compound & space group & system & method & remark & harmonic mean of the directional hole effective masses [mₑ] \\
\hline
hexagonal Cs$_4$K$_2$SbP & P$\bar{6}$m2 & uniaxial strain ∥ [0001]: +2% & r2SCAN meta-GGA & doubtful & 1.626 \\